## α-quartz SiO2(0001) with 9.7 geminal silanols per nm², band of the umbrella of CH3 bonded to Si (3 modes per cell) at the reacting site after the step O-H* + SiMe3(NMe2) → O-SiMe3* + HNMe2, in-plane cell area of 1.4 nm²
rev-vdW-DF2 results
remark: not checked against measurements; the product may have lower forms
IIR per cell (E ⊥ surface): 15 km/mol

## hydroxylated m-HfO2(-111) with 2.3 terminal and 2.3 bridging OH groups per nm², band of the skeletal bend at CH bonded to two C and Hf (the lower in wavenumber of 2 such; 4 modes per cell) at the reacting site after the step O-H* + HfCp2Cl2 → O-Hf(C5H5)2Cl* + HCl, in-plane cell area of 1.3 nm²
PBEsol results
remark: not checked against measurements; the product may have lower forms
IIR per cell (E ⊥ surface): 3.0 km/mol